DFT results

1. NV⁻ in 3C-SiC with side C and back C: our DFT code (PBE, 216 sites) longitudinal zero-field splitting 888.5 MHz, rhombic zero-field splitting parameter E 308 MHz, Fermi contact hyperfine coupling a of ¹³C at C1 64.3 MHz
2. NV⁻ in 3C-SiC with side C at (+0.1, +2, −1.9)% strain: VASP (PBE) longitudinal zero-field splitting 1386 MHz, rhombic zero-field splitting parameter E 566 MHz, Fermi contact hyperfine coupling a of ¹³C at C1 42.3 MHz
3. NV⁻ center in diamond under (+2, +2, −1)% strain: VASP (PBE) longitudinal zero-field splitting 2620 MHz, rhombic zero-field splitting parameter E 0.309 MHz, Fermi contact hyperfine coupling a of ¹³C at C1 86.9 MHz, anisotropic component b of the hyperfine interaction with ¹³C at C1 26.3 MHz